First-principles data

orthorhombic As1 Cr1 Pd1(010) in Pnma, 7.5 Å film / r2SCAN meta-GGA / mean nearest-neighbor separation: 2.498 angstrom / height difference between the highest and lowest nuclei in the film: 5.911 angstrom / minimum atomic pair distance r$_{min}$: 2.448 angstrom
CoAu2AgIn in P3m1, (11-20) surface, 6.5 Å film / r2SCAN meta-GGA / mean nearest-neighbor separation: 2.659 angstrom / height difference between the highest and lowest nuclei in the film: 4.975 angstrom / minimum atomic pair distance r$_{min}$: 2.537 angstrom
trigonal Co2 Mo1 Rh1(11$\bar{2}$0) in P3m1, 4.0 Å film / r2SCAN meta-GGA / mean nearest-neighbor separation: 2.417 angstrom / height difference between the highest and lowest nuclei in the film: 2.647 angstrom / minimum atomic pair distance r$_{min}$: 2.278 angstrom
tetragonal Ni1 Ru1 Y2(110) in P4/mmm, 4.7 Å film / DFT (PBEsol) / mean nearest-neighbor separation: 2.645 angstrom / height difference between the highest and lowest nuclei in the film: 2.567 angstrom / minimum atomic pair distance r$_{min}$: 2.631 angstrom
hexagonal Cu1 Ge1 Sr1(11$\bar{2}$0) in P$\bar{6}$m2, 6.2 Å film / r2SCAN meta-GGA / mean nearest-neighbor separation: 2.615 angstrom / height difference between the highest and lowest nuclei in the film: 4.098 angstrom / minimum atomic pair distance r$_{min}$: 2.308 angstrom
monoclinic Hf2 Se7 Te1 Ti2 in Pm, 2D slab, 2 layers / r²SCAN+D3(BJ) / mean nearest-neighbor separation: 2.601 angstrom / thickness d from the bottommost to the topmost atom: 9.701 angstrom / average interlayer distance d: 6.252 angstrom
tetragonal Pd2 Si1(100) in P4/nmm, 5.6 Å film / r2SCAN meta-GGA / mean nearest-neighbor separation: 2.362 angstrom / height difference between the highest and lowest nuclei in the film: 3.948 angstrom / minimum atomic pair distance r$_{min}$: 2.322 angstrom
hexagonal Au2 In3 Ir1 Y3(10$\bar{1}$0) in P$\bar{6}$2m, 19.8 Å film / r2SCAN meta-GGA / mean nearest-neighbor separation: 2.863 angstrom / height difference between the highest and lowest nuclei in the film: 18.17 angstrom / minimum atomic pair distance r$_{min}$: 2.732 angstrom
tetragonal Au2 Sn1(110) in I4/mmm, 13.1 Å film / r2SCAN meta-GGA / mean nearest-neighbor separation: 2.786 angstrom / height difference between the highest and lowest nuclei in the film: 10.72 angstrom / minimum atomic pair distance r$_{min}$: 2.776 angstrom
Sr3Al2O6 in I4/mmm, (101) surface, 3.7 Å film / HSE06 hybrid DFT / mean nearest-neighbor separation: 1.987 angstrom / height difference between the highest and lowest nuclei in the film: 3.239 angstrom / minimum atomic pair distance r$_{min}$: 1.759 angstrom
VPd7 in I4/mmm, (100) surface, 5.8 Å film / r2SCAN meta-GGA / mean nearest-neighbor separation: 2.659 angstrom / height difference between the highest and lowest nuclei in the film: 4.032 angstrom / minimum atomic pair distance r$_{min}$: 2.602 angstrom
trigonal Au2 Ga2 La1 Zn1(11$\bar{2}$0) in P$\bar{3}$m1, 8.7 Å film / r2SCAN meta-GGA / mean nearest-neighbor separation: 2.694 angstrom / height difference between the highest and lowest nuclei in the film: 6.995 angstrom / minimum atomic pair distance r$_{min}$: 2.542 angstrom
CaGe3, (101) film, about 13 Å thick, with Sn for the outermost Ge / DFT (PBEsol) / mean nearest-neighbor separation: 2.733 angstrom / thickness d from the bottommost to the topmost atom: 12.36 angstrom / nearest-neighbour separation between a substitutional atom and the host film: 2.817 angstrom
orthorhombic Al2 Sn2 Sr3(100) in Immm, 6.7 Å film / r2SCAN meta-GGA / mean nearest-neighbor separation: 2.970 angstrom / height difference between the highest and lowest nuclei in the film: 4.480 angstrom / minimum atomic pair distance r$_{min}$: 2.484 angstrom
orthorhombic Se1 Te1 U1(110) in Pnma, 5.5 Å film / DFT (PBEsol) / mean nearest-neighbor separation: 2.824 angstrom / height difference between the highest and lowest nuclei in the film: 4.664 angstrom / minimum atomic pair distance r$_{min}$: 2.708 angstrom
GeS in R3m, (11-20) surface, 7.5 Å film / DFT (PBEsol) / mean nearest-neighbor separation: 2.430 angstrom / height difference between the highest and lowest nuclei in the film: 5.642 angstrom / minimum atomic pair distance r$_{min}$: 2.398 angstrom
trigonal Pt7 Rh2(10$\bar{1}$0) in P$\bar{3}$1m, 8.2 Å film / r2SCAN meta-GGA / mean nearest-neighbor separation: 2.646 angstrom / height difference between the highest and lowest nuclei in the film: 6.722 angstrom / minimum atomic pair distance r$_{min}$: 2.565 angstrom
Na2MgSnSe4 in I-4, (100) surface, 17.2 Å film / DFT (PBEsol) / mean nearest-neighbor separation: 2.624 angstrom / height difference between the highest and lowest nuclei in the film: 16.56 angstrom / minimum atomic pair distance r$_{min}$: 2.462 angstrom
cubic Ag1 Ga1 Mg1 Pt1(110) in F$\bar{4}$3m, 8.9 Å film / r2SCAN meta-GGA / mean nearest-neighbor separation: 2.655 angstrom / height difference between the highest and lowest nuclei in the film: 7.857 angstrom / minimum atomic pair distance r$_{min}$: 2.509 angstrom
tetragonal Ag3 Ga1 Pd4(100) in I4/mmm, 4.2 Å film / r2SCAN meta-GGA / mean nearest-neighbor separation: 2.609 angstrom / height difference between the highest and lowest nuclei in the film: 3.407 angstrom / minimum atomic pair distance r$_{min}$: 2.503 angstrom
BaLa5Sb6 in C2/m, (010) surface, 6.9 Å film / r2SCAN meta-GGA / mean nearest-neighbor separation: 3.249 angstrom / height difference between the highest and lowest nuclei in the film: 4.932 angstrom / minimum atomic pair distance r$_{min}$: 3.193 angstrom
Mn2Fe3Al4 in P-3m1, (10-10) surface, 7.1 Å film / DFT (PBEsol) / mean nearest-neighbor separation: 2.388 angstrom / height difference between the highest and lowest nuclei in the film: 6.000 angstrom / minimum atomic pair distance r$_{min}$: 2.258 angstrom
monoclinic As3 Ga1 In4 P2(100) in C2, 18.7 Å film / r2SCAN meta-GGA / mean nearest-neighbor separation: 2.517 angstrom / height difference between the highest and lowest nuclei in the film: 17.94 angstrom / minimum atomic pair distance r$_{min}$: 2.373 angstrom
rhombohedral As1 Cl1 Sr2(10$\bar{1}$0) in R$\bar{3}$m, 7.7 Å film / r2SCAN meta-GGA / mean nearest-neighbor separation: 2.952 angstrom / height difference between the highest and lowest nuclei in the film: 9.630 angstrom / minimum atomic pair distance r$_{min}$: 2.848 angstrom